DFT results

1. CoPdPt2Ni4 (Pmmm): PBEsol net magnetization 0.67 μB per atom
2. GdNi5 (P6/mmm), +3% uniaxial strain along [11-20]: PBEsol net magnetization 1.36 μB per atom [observed: unstrained GdNi5 (CaCu5 type, P6/mmm): saturation moment per atom 1.02 μB (1.4 K)]
3. Hf4Nb5Fe4Sn (I4/mcm): PBE net magnetization 0.00 μB per atom
4. CoAg2Ni (Pmm2), at 12 GPa: SCAN net magnetization 0.61 μB per atom